Calculated properties

| Formula | Space group | System | Functional | Remark | Result |
|---|---|---|---|---|---|
| Hf<sub>2</sub>ZrSeTe<sub>5</sub> | P3m1 | Bi at the Hf position (Bi<sub>Hf</sub>) (next to 6 Te), 1 in 8 | HSE06+D3(BJ) | doubtful: it includes the strain energy of another functional's geometry | substitution energy 3.41 eV |
| Zr<sub>2</sub>VSe<sub>6</sub> | C2/m | - | PBEsol+DMFT | - | largest lasting moment of a d shell in the paramagnet 1.246 μB; largest instantaneous moment of a d shell 2.037 μB; mass enhancement of the quasiparticles 2.035 |
| Pd2Au3AgIn3 | P-62m | neutral Ag-on-In antisite, 27-atom cell, from the pure elements | r2SCAN+rVV10 | - | defect formation energy 0.24 eV |
| ScIn3GaN5 | R3m | (11-20) surface, 5.2 Å film | AM05 | doubtful: it includes the strain energy of another functional's geometry | surface energy 1.50 J/m2 |